DFT results

WC-type ZrS [P-6m2] (-2% biaxial strain in the (10-10) plane) was studied in HISS (remark: doubtful), where its calculated smallest direct gap equals 0.541 eV.
In the lab, BeTe (F-43m) shows a smallest direct gap of 4.1 eV (298 K). Within HSE06, beryllium telluride (BeTe) [P4_2/mnm, No. 136] is found to have a calculated smallest direct gap of 2.955 eV.
half-Heusler NbRuSb [F-43m] (-3.6% biaxial strain in the (001) plane, other dimensions held) was studied in HSEsol, where its calculated smallest direct gap equals 2.135 eV.
Rb2Zn2OSe2 [C2/m] (+2% uniaxial strain along [100]) was studied in r²SCAN+D3(BJ), where its calculated smallest direct gap equals 2.476 eV.
Within LDA, ordered In0.2Al0.8P0.6As0.4 [R3m, No. 160] is found to have a calculated smallest direct gap of 1.768 eV.
Within HSE06, Ta2BaAs2O11 [R-3m, No. 166] (biaxially strained by -1.2% in the (11-20) plane) is found to have a calculated smallest direct gap of 4.420 eV.
wolframite indium orthotantalate [P2/c, No. 13] (sheared by +6.75% between the [100] and [010] axes) was studied in HSE06, where its calculated smallest direct gap equals 5.462 eV.
Cd6S5Se [P31m] was studied in HSE12, where its calculated smallest direct gap equals 2.421 eV.